We ran PBEsol on Si: silicon with 2 Pd and 1 H added, in charge state +1, structure a65205 and found that its energy difference ΔE with respect to the starting configuration is -0.77 eV.
We ran r2SCAN meta-GGA on SiO2: α-quartz with 1 C and 3 N added, and 2 O removed, structure e432fb and found that its energy difference ΔE with respect to the starting configuration is -0.42 eV.
When MoS2: monolayer MoS2 with 2 O and 1 H added, and 1 Mo removed, structure 8022d4 is calculated with PBEsol, the energy difference ΔE with respect to the starting configuration is 0.13 eV.
When HfO2: monoclinic HfO2 with 1 Si added, and 1 Hf and 2 O removed, in charge state +2, structure a23e24 is calculated with PBEsol, the energy difference ΔE with respect to the starting configuration is -0.17 eV.
When Cu: the Cu(100) surface with 1 Cu and 2 Si added, structure 9b3afb is calculated with PBEsol, the energy difference ΔE with respect to the starting configuration is -0.28 eV.
We ran PBEsol on GaAs: the GaAs(110) surface with 1 O, 1 S and 2 H added, structure ab40af and found that its energy difference ΔE with respect to the starting configuration is -1.34 eV.
When TiN: the TiN(001) surface with 3 O added, structure b6d60f is calculated with PBEsol, the energy difference ΔE with respect to the starting configuration is -0.19 eV.
When MoSe2: monolayer MoSe2 with 3 O and 1 H added, and 1 Se removed, structure 0e8b10 is calculated with PBEsol, the energy difference ΔE with respect to the starting configuration is -4.05 eV.
We ran r2SCAN meta-GGA on SiC: 4H-SiC with 2 C and 1 O added, and 1 Si removed, structure 36131b and found that its energy difference ΔE with respect to the starting configuration is -5.43 eV.
We ran PBEsol on InP: InP with 2 C and 2 O added, and 1 In and 1 P removed, in charge state −2, structure a9d00f and found that its energy difference ΔE with respect to the starting configuration is 2.43 eV.
We ran PBEsol on GaN: GaN with 1 O added, and 1 Ga and 1 N removed, in charge state −1, structure 917f58 and found that its energy difference ΔE with respect to the starting configuration is -1.12 eV.
When WS2: monolayer WS2 with 1 S and 3 H added, structure 7e7ae8 is calculated with PBEsol, the energy difference ΔE with respect to the starting configuration is -2.67 eV.